| Formula | Symmetry | expt. | Theory | Result |
|---|---|---|---|---|
| cubic Hf-Fe-Ir compound Hf$_{2}$FeIr | Fm$\bar{3}$m | - | r²SCAN | sizes of spin moments (with spin-orbit coupling, Hf) 0.21 μB; sizes of spin moments (with spin-orbit coupling, Fe) 1.77 μB; sizes of spin moments (with spin-orbit coupling, Ir) 0.15 μB; net spin moment (with spin-orbit coupling) 1.02 μB per formula unit |
| hexagonal Y-Rh-Ag-In compound Y$_{3}$Rh$_{2}$AgIn$_{3}$ | P$\bar{6}$2m | - | r²SCAN | reflectance (450 nm) 51 %; reflectance (550 nm) 53 %; reflectance (633 nm) 52 %; reflectance (650 nm) 53 % |
| Ba2LaMoO6 | C2/m | - | r2SCAN+U | gap slope with pressure -9.5 meV/GPa; calculated gap slope with log volume 1.21 eV; calculated least direct gap slope with log volume 0.94 eV; log moment slope with log volume 0.34; hydrostatic bulk modulus 128 GPa |
| orthorhombic Sc-Nb-Ru compound Sc$_{5}$NbRu$_{6}$ | Immm | - | r²SCAN | mean interband ε2 from 800 to 2500 nm 15 |
| monoclinic Tl$_{4}$ScCl$_{7}$ (thallium scandium chloride) | C2/m | - | r2SCAN+rVV10 | mean Bader basin volume (Tl) 31.0 Å³; mean Bader basin volume (Sc) 9.6 Å³; mean Bader basin volume (Cl) 31.2 Å³ |
| tetragonal PbCo$_{2}$V$_{2}$O$_{8}$ (lead cobalt vanadium oxide) | I4$_{1}$cd | - | r2SCAN+U | electron effective mass 7.30 m_e |
| monoclinic Zr$_{2}$Co$_{2}$Ge (zirconium cobalt germanide) | C2/c | - | r²SCAN | resistivity times mean free path along worst axis 25.5 ×10⁻¹⁶ Ω m² |
| orthorhombic tin monoxide | Pmn2$_{1}$ | SnO (P4/nmm): band gap = 0.7 eV (indirect, approximate) | GW (G₀W₀@r2SCAN) | calculated band gap 2.5 eV |